r²SCAN+rVV10 with HSE06 band edges run on HfSi(110) deposited on BaCu2O2(001), fit 2 (remark: this method failed a lab check: a barrier's change between two metals on one substrate) finished: ΦBn = 0.315 eV, ΦBp = 2.27 eV
r²SCAN+rVV10 with HSE06 band edges run on interface between Cu(111) and NaF(110) (rock salt type) finished: ΦBn = 3.75 eV
r²SCAN+rVV10 with HSE06 band edges run on PtGe(001) deposited on ZnSe(100) (remark: this method failed a lab check: a barrier's change between two metals on one substrate) finished: ΦBn = 1.07 eV, ΦBp = 1.27 eV
r²SCAN+rVV10 with HSE06 band edges run on Sn(100) on HfO2(001) (tetragonal zirconia structure) finished: ΦBn = 1.62 eV
r²SCAN+rVV10 with HSE06 band edges run on hexagonal NbN(10-10) deposited on InSb(100) (remark: this method failed a lab check: a barrier's change between two metals on one substrate) finished: ΦBn = -0.219 eV, ΦBp = 0.308 eV
r²SCAN with HSE06 band edges run on Au/ZnS(110) Schottky contact (remark: this method failed a lab check: a barrier's change between two contacts on one III–V crystal; this method failed a lab check: a barrier's change between two nitrides or other such compounds on Si or Ge) finished: ΦBn = 1.60 eV, ΦBp = 1.76 eV [experiment: Au on ZnS: Schottky barrier for electrons = 2 eV (300 K, vacuum cleaved, photoresponse)]
r²SCAN with HSE06 band edges run on NiSi on AlSb(001) (remark: this method failed a lab check: a barrier's change between two contacts on one III–V crystal; this method failed a lab check: a barrier's change between two nitrides or other such compounds on Si or Ge) finished: ΦBn = 0.832 eV, ΦBp = 0.739 eV
r²SCAN+rVV10 with HSE06 band edges run on Bi(0001) on TiO2(001) (anatase structure) finished: ΦBn = 0.0964 eV
r²SCAN+rVV10 with HSE06 band edges run on Pm-3m FeNi3(110) on Pmc21 ScAlN2(110) [wurtzite (10-10)] (remark: this method failed a lab check: a barrier's change between two metals on one substrate) finished: ΦBn = 1.84 eV, ΦBp = 2.37 eV
r²SCAN with HSE06 band edges run on NbN/Si(100) Schottky contact (remark: this method failed a lab check: a barrier's change between two nitrides or other such compounds on Si or Ge) finished: ΦBn = 0.803 eV, ΦBp = 0.316 eV
r²SCAN+rVV10 with HSE06 band edges run on Nb2Se(100) deposited on CuGaS2(101) (remark: this method failed a lab check: a barrier's change between two metals on one substrate) finished: ΦBn = 1.04 eV, ΦBp = 1.14 eV
r²SCAN+rVV10 with HSE06 band edges run on Hf(0001)/ML WSi2N4 contact (remark: this method failed a lab check: a barrier's change between two contacts, against spectra) finished: ΦBn = 0.781 eV, ΦBp = 1.91 eV
r²SCAN+rVV10 with HSE06 band edges run on monolayer WS2 on Sb(01-12) (remark: this method failed a lab check: a barrier's change between two contacts, against spectra) finished: ΦBn = 0.467 eV, ΦBp = 1.60 eV
r²SCAN+rVV10 with HSE06 band edges run on Cmcm CrB(021) on Pbam Ca2SnO4(010), fit 4 (remark: this method failed a lab check: a barrier's change between two metals on one substrate) finished: ΦBn = 1.07 eV, ΦBp = 3.40 eV
r²SCAN+rVV10 with HSE06 band edges run on Ti(10-10) deposited on BaZrN2(001) (remark: this method failed a lab check: a barrier's change between two metals on one substrate) finished: ΦBn = -0.0159 eV, ΦBp = 2.00 eV
r²SCAN+rVV10 with HSE06 band edges run on Pd16S7(110) deposited on As2Se3(010) (remark: this method failed a lab check: a barrier's change between two metals on one substrate) finished: ΦBn = 0.980 eV, ΦBp = 0.984 eV
r²SCAN+rVV10 with HSE06 band edges run on MnAs(10-10) deposited on CaP(10-10) (remark: this method failed a lab check: a barrier's change between two metals on one substrate) finished: ΦBn = 0.558 eV, ΦBp = 0.469 eV
r²SCAN+rVV10 with HSE06 band edges run on ZrN(100) deposited on AlGaN2(010) [wurtzite (10-10)] (remark: this method failed a lab check: a barrier's change between two metals on one substrate) finished: ΦBn = 1.84 eV, ΦBp = 2.55 eV
r²SCAN+rVV10 with HSE06 band edges run on interface between CuAu(101) and Ta2O5(111) (B-type pentoxide type) finished: ΦBn = 1.33 eV
r²SCAN+rVV10 with HSE06 band edges run on Ti3O(0001) deposited on MoSe2(0001) (remark: this method failed a lab check: a barrier's change between two metals on one substrate) finished: ΦBn = 0.568 eV, ΦBp = 0.833 eV
r²SCAN+rVV10 with HSE06 band edges run on interface between W(110) and Nb2O5(100) (B-type pentoxide type) finished: ΦBn = 0.910 eV
r²SCAN+rVV10 with HSE06 band edges run on Pd3Te2(010) deposited on BAs(110) (remark: this method failed a lab check: a barrier's change between two metals on one substrate) finished: ΦBn = 1.45 eV, ΦBp = 0.301 eV
r²SCAN+rVV10 with HSE06 band edges run on Au(110) deposited on Sr2Nb2O7(010) (remark: this method failed a lab check: a barrier's change between two metals on one substrate) finished: ΦBn = 0.630 eV, ΦBp = 3.42 eV
r²SCAN with HSE06 band edges run on Ho/InAs(100) Schottky contact (remark: this method failed a lab check: a barrier's change between two contacts on one III–V crystal; this method failed a lab check: a barrier's change between two nitrides or other such compounds on Si or Ge; 4f levels left out) finished: ΦBn = -0.416 eV, ΦBp = 0.665 eV